Calculated properties

At the a search for hops corrected in HSE06 (with a learned potential, which alone relaxed some or all structures) level, NaLuTi2O6 (space group Pmc21) (ion: H, by: interstitial, directions: 1) shows a HSE06 migration barrier of interstitial H along the lowest-energy path of 0.492 eV. According to HSE06 (on a learned potential's structures, which DFT didn't relax again where its forces were small, with any size correction from that potential's own relaxations, and in HSE06's lattice), CaMnSi2O6 (space group C2/c) has a HSE06 migration barrier of interstitial H along the lowest-energy path of 0.243 eV. At the HSE06 (on a learned potential's structures, which DFT didn't relax again where its forces were small, with any size correction from that potential's own relaxations, and in HSE06's lattice) level, cubic CaSiO3 perovskite (space group Pm-3m) shows a HSE06 migration barrier of interstitial H along the lowest-energy path of 0.305 eV. According to HSE06 (on a learned potential's structures, which DFT didn't relax again where its forces were small, with any size correction from that potential's own relaxations, and in HSE06's lattice), Y2Si2O7 (space group P21/m) has a HSE06 migration barrier of interstitial H along the lowest-energy path of 0.984 eV. At the a search for hops corrected in HSE06 (with a learned potential, which alone relaxed some or all structures) level, fergusonite LaNbO4 (space group C2/c) shows a HSE06 migration barrier of interstitial H along the lowest-energy path of 0.532 eV.